{"compound": "In₀.₈₇₅Al₀.₀₆₂₅Ga₀.₀₆₂₅P/InₓGa₁₋ₓAs (x = 0.8125) interface (substrate: InP(001))", "method": "HSE06+SOC", "electron barrier from the first layer into the second [eV]": -0.512, "hole barrier from the first layer into the second [eV]": -0.523, "calculated first layer's gap [eV]": 1.456, "calculated second layer's gap [eV]": 0.421}
{"compound": "K0.5Na0.5Ta0.5Nb0.5O3/La0.5Y0.5ScO3 on KSbO3(001)", "method": "a dielectric-dependent hybrid+SOC", "remark": "this method failed a lab check: barrier for electrons", "electron barrier from the first layer into the second [eV]": 2.894}
{"compound": "Si0.3125Ge0.6875/Si0.65625Ge0.34375 on Si(001)", "method": "HSE06+SOC", "electron barrier from the first layer into the second [eV]": -0.132, "hole barrier from the first layer into the second [eV]": 0.356, "calculated first layer's gap [eV]": 0.651, "calculated second layer's gap [eV]": 0.875}
{"compound": "NaTaO₃/K₀.₅Na₀.₅Ta₀.₅Sb₀.₅O₃ interface (substrate: SrTiO₃(001))", "method": "a dielectric-dependent hybrid+SOC", "remark": "this method failed a lab check: barrier for electrons", "electron barrier from the first layer into the second [eV]": 0.743}
{"compound": "In0.8125Ga0.1875As0.0625P0.9375/In0.875Al0.125As0.5625P0.4375 on InP(001)", "method": "HSE06+SOC", "electron barrier from the first layer into the second [eV]": -0.110, "hole barrier from the first layer into the second [eV]": -0.171, "calculated first layer's gap [eV]": 1.317, "calculated second layer's gap [eV]": 1.036}
{"compound": "MgS/Si₁₋ₓGeₓ (x = 0.9375) interface (substrate: GaAs(110))", "method": "HSE06+SOC", "remark": "this method failed a lab check: barrier for electrons", "electron barrier from the first layer into the second [eV]": -0.538}
{"compound": "InP₁₋ₓSbₓ (x = 0.625)/InAs interface (substrate: GaSb(001))", "method": "HSE06+SOC", "electron barrier from the first layer into the second [eV]": -0.521, "hole barrier from the first layer into the second [eV]": 0.478, "calculated first layer's gap [eV]": 0.305, "calculated second layer's gap [eV]": 0.263}
{"compound": "PbSnO₃/CaₓPb₁₋ₓZrO₃ (x = 0.5) interface (substrate: YInO₃(001))", "method": "a dielectric-dependent hybrid+SOC", "remark": "this method failed a lab check: barrier for electrons", "electron barrier from the first layer into the second [eV]": 1.738}